Calculated properties

BeGaAlSe$_4$ (No. 82)
functional: DFT-HSE06
frequency of the lowest Γ-point optical mode (negative values denote imaginary frequencies): 96.16 1/cm

aluminium phosphide (No. 136), (100) biaxial strain, ε = +3%
functional: DFT-r2SCAN
c: 4.016 Å
crystallographic density D$_x$: 2.175 g/cm3
mean distance to the closest neighbouring atom: 2.393 Å
smallest first-neighbour distance of aluminum: 2.393 Å
maximum first-shell Al–neighbour separation r$_{max}$: 2.421 Å
strain perpendicular to the (100) plane: -3.016 %
experiment: unstrained AlP (cubic, F-43m): density 2.4 g/cm³ (300 K)

KRhF$_6$ (No. 148), at p = 10 GPa
functional: DFT-PBEsol
net spin moment: 0.2 Bohr magnetons per atom

Ta$_5$Ru (No. 65), +3% strain applied along the [100] axis
functional: PET-OMat-S (machine-learned potential)
volume: 18 Å3/atom

TiGeTe$_4$ (No. 18)
functional: DFT-r2SCAN
remark: doubtful: the cell and its end members may not have kept one structure
mixing energy relative to GeTe$_2$ and TiTe$_2$ in the Pbcn structure: 24.98 meV atom⁻¹

Mg2LiTlSe4 (Cm)
functional: DFT-PBEsol
hole eff. mass (directional harmonic avg.): 0.349 m0
shear modulus (VRH average): 13.10 GPa
E$_{VRH}$: 35.23 GPa
ν$_{VRH}$: 0.345
longitudinal sound speed in the polycrystalline material: 3.499 km/s

InAlTe$_2$ (No. 166)
functional: DFT-PBEsol
elastic constant C$_{13}$: 30.81 GPa
elastic constant C$_{33}$: 38.68 GPa
elastic constant C$_{44}$: 24.53 GPa
orientationally averaged unscreened plasma frequency: 3.761 eV
ω$_p$ (basal plane): 3.538 eV
intraband plasma frequency ω$_p$ (E ∥ c): 4.173 eV

PdAuSn$_2$ (No. 164)
functional: DFT-PBEsol
remark: doubtful
mean magnitude of the group velocity on the Fermi surface: 9.378 10⁵ m/s

Al$_2$PAs (No. 12), cell parameters taken from Ga$_2$PAs
functional: DFT-HSE06
theoretical lowest direct band-gap energy E$_{dir}$: 1.128 eV

Ni$_5$ZnSe (No. 123)
functional: HSEsol
theoretical E$_g$: 0.0 eV

La3ScSe4O4 (C2)
functional: DFT-r2SCAN
avg. distance from Sc to its 4 NNs: 2.159 Å
avg. distance from La to its 4 NNs: 2.437 Å

Rb$_4$SSe (No. 123), (001) biaxial strain, ε = +1%
functional: vdW-DF-cx
volume: 41 Å3/atom